Simulation summary

formula, case, functional, "d_min(H_ads···Si_surf), nonbonded [Å]"
SiH3(NMe2) adsorbed on α-cristobalite SiO2(101) with 4.9 Si-H per nm², "coverage 0.61 per nm², intact", r2SCAN+rVV10, 2.98